amorphous indium gallium zinc oxide with an atomic ratio of In:Ga:Zn = 4:1:1, O atom (bonded to 2 In and 1 Ga at 1.81 to 2.20 Å), pristine, quenched model 3 by DFT (r2SCAN) (remark: such values missed their lab check; a learned potential made the glass) → quadrupole coupling C_Q of ¹⁷O -3.54 MHz, field-gradient asymmetry η 0.68